DFT results

DFT (r2SCAN) predicts that ScGaAlN3 (P3m1, no. 156) has a hole conductivity effective mass (directional harmonic mean) of 0.688 m_e.

r2SCAN+D3(BJ) gives ordered BeSe0.5Te0.5 (I-42d, no. 122) (remark: without LO-TO splitting) a top zone-centre optical mode of 579 1/cm.

r2SCAN+rVV10 gives ZnAu2F8 (C2/m) a crystal density of 6.873 g/cc, an average nearest-neighbor distance of 1.937 Å, a lattice constant a of 8.924 Å, a b lattice parameter of 6.418 Å, a unit-cell edge length c of 5.262 Å and a lattice angle β of the conventional cell of 101.5 °.

DFT (r2SCAN) predicts that Sn2GeSi5 (P3m1) (-1.6% biaxial strain in the (0001) plane) has a frequency of the lowest Γ-point optical mode (negative values denote imaginary frequencies) of 49.01 1/cm.